Computed values

compound; case; functional; remark; IR band intensity per simulation cell (electric field along the surface normal) [km/mol]
hydroxylated (101) face of α-cristobalite SiO2 with 4.9 OH nm⁻² present as single silanols; "band of the bend of OH bonded to Si (mixed with the motion of the slab's own bonds; the lower in wavenumber of 2 such; one mode per cell) at the reacting site after the step Mo(CO)6 → Mo(CO)5* + CO, 1.6 nm² cell"; r2SCAN+rVV10; "not checked against measurements; the product may have lower forms; less sure, as it couples to atoms that were held"; 38
amorphous InGaZnO4 with 6.9 OH per nm²; band of the O-H stretch of hydrogen-bonded OH bonded to Ga and In (one mode per cell) at the reacting site after the step O-H* + HfCl4 → O-HfCl3* + HCl, 1.2 nm² cell; DFT-PBEsol; "not checked against measurements; one small patch, and a learned potential made the glass; the product may have lower forms"; 19
H/Si(100)-(2×1) at 1 ML coverage (one H on each dimerized Si); band of the Si-H stretch of SiH bonded to three Si (4 modes per cell) at the reacting site after the step Si-H* + MoOCl4 → Si-MoOCl3* + HCl, 1.2 nm² cell; rev-vdW-DF2; "not checked against measurements; the product may have lower forms"; 5.4
a-Si3N4 surface model with NH2 and NH terminations (areal densities of 4.3 and 4.3 nm⁻², respectively); band of the antisymmetric C-H stretch of CH3 bonded to Si (6 modes per cell) at the reacting site after the step N-H* + SiMe3(NMe2) → N-SiMe3* + HNMe2, 1.2 nm² cell; DFT-PBEsol; "not checked against measurements; one small patch, and a learned potential made the glass; the product may have lower forms"; 22